Calculated properties

r²SCAN+rVV10//rev-vdW-DF2 run on MoOCl4(a) → MoCl4(a) + O(a) on the Mo(110) surface with a preadsorbed hydrogen density of 10.7 atoms/nm², lateral cell area: 1.12 nm² (remark: the same calculation in rev-vdW-DF2 missed its lab check on clean surfaces' barriers; the layer rearranges into a higher form than its reference, and a lower one may exist; no saddle, as the path falls straight to the products) finished: barrier along the proposed path, relative to the gas-phase reactant = -4.89 eV